DFT results

Within r2SCAN+rVV10, the (01-12) surface of 2H-PbI2 (P-3m1) is found to have a surface energy γ of 0.2 J/m2.
Within r²SCAN, the (100) surface of Pd₇Mn (Fm-3m) is found to have a surface energy γ of 1.8 J/m2.
The (20-23) surface of AuScSi (P-6m2) was studied in r²SCAN, where its surface energy γ equals 1.5 J/m2.
The (001) surface of W₂BaO₆ (C2/m) was studied in r²SCAN, where its surface energy γ equals 0.8 J/m2.
Within r²SCAN, the (332) surface of BeRe₂ (I4/mcm) is found to have a surface energy γ of 3.7 J/m2.
Within r2SCAN+rVV10, the (101) surface of ZnAg₂SiTe₄ (I-4) (alternate slab termination) is found to have a surface energy γ of 0.4 J/m2.
The (010) surface of TeSe (P1) was studied in r2SCAN+rVV10, where its surface energy γ equals 0.2 J/m2.
Within r2SCAN+rVV10, the (310) surface of K₂BiF₅ (potassium pentafluorobismuthate(III)) (Pnma) is found to have a surface energy γ of 0.4 J/m2.
Within r²SCAN, the (310) surface of VTi₂O₅ (C2/c) is found to have a surface energy γ of 1.4 J/m2.
The (111) surface of Au₂I₃Br (P-1) was studied in r2SCAN+rVV10, where its surface energy γ equals 0.2 J/m2.
The (20-21) surface of C14 Zn₂Ti was studied in r²SCAN, where its surface energy γ equals 1.8 J/m2.
The (001) surface of C₁₆H₁₂N₂ClF (P-1) was studied in r2SCAN+rVV10, where its surface energy γ equals 0.1 J/m2.
The (10-11) surface of Sr3NiNb2O9 (P-3m1) was studied in r²SCAN, where its surface energy γ equals 1.2 J/m2.
Within r2SCAN+rVV10, the (001) surface of SnZnAsP (I2₁2₁2₁) is found to have a surface energy γ of 0.9 J/m2.
Within r²SCAN, the (100) surface of In8As7P (F-43m) is found to have a surface energy γ of 0.8 J/m2.
Within r²SCAN, the (10-13) surface of Ni3Sn-type Pt₃U is found to have a surface energy γ of 1.6 J/m2.
Within r²SCAN, the (011) surface of AlBeNa₃Si₂O₈ (P2₁2₁2) is found to have a surface energy γ of 1.1 J/m2.
The (110) surface of RbUO3 (Pm-3m) was studied in r²SCAN, where its surface energy γ equals 1.0 J/m2.
The (010) surface of LaSnBi (Cmcm) was studied in r2SCAN+rVV10, where its surface energy γ equals 1.0 J/m2.
The (10-12) surface of Ca₃SbBO₃ (P6₃/mmc) was studied in r²SCAN, where its surface energy γ equals 1.0 J/m2.
Within r²SCAN, the (20-21) surface of V₃C (P6₃22) is found to have a surface energy γ of 2.9 J/m2.
Within r²SCAN, the (10-10) surface of GaMn₆ZrGe₅ (P-6m2) is found to have a surface energy γ of 1.5 J/m2.
Within r²SCAN, the (211) surface of TaVNi (Amm2) (no spin) is found to have a surface energy γ of 3.0 J/m2.
Within r²SCAN, the (112) surface of NiTi₂ (I4/mmm) (ISPIN = 1) is found to have a surface energy γ of 2.2 J/m2.
The (331) surface of Rh₂MgSi (Fm-3m) was studied in r²SCAN, where its surface energy γ equals 1.6 J/m2.
Within r²SCAN, the (116) surface of MgGeP₂ (magnesium germanium phosphide) (I-42d) (remark: may be polar) is found to have a surface energy γ of 0.9 J/m2.
Within r²SCAN, the (107) surface of Ca2Cu6As5 (I4/mmm) is found to have a surface energy γ of 0.4 J/m2.
The (102) surface of WHfSi (Pnma) was studied in r²SCAN, where its surface energy γ equals 2.8 J/m2.
The (111) surface of Fe₃B₂ (P4/mbm) was studied in GGA-PBEsol, where its surface energy γ equals 3.0 J/m2.
Within r2SCAN+rVV10, the (201) surface of HgSO₄·H₂O (Pna2₁) is found to have a surface energy γ of 0.4 J/m2.
Within r²SCAN, the (001) surface of Mn₂ScB₂ (I4/mmm) is found to have a surface energy γ of 3.1 J/m2.
The (301) surface of alpha-Hg₃S₂Cl₂ was studied in r2SCAN+rVV10, where its surface energy γ equals 0.5 J/m2.